{"formula": "cubic Rh3Y2La5", "sg": "#199", "xc": "r2SCAN", "magnetic moment per atom [μ_B/atom]": 0.14}
{"formula": "monoclinic WHgCa2O6", "sg": "#14", "xc": "r2SCAN+rVV10", "formation energy from the elements [eV/atom]": -2.46}